First-principles data

formula & space group & functional & total magnetic moment per atom [Bohr magnetons per atom] \\
\hline
AlDy$_3$N & Pm$\bar{3}$m, #221 & GGA-PBE & 3.16 \\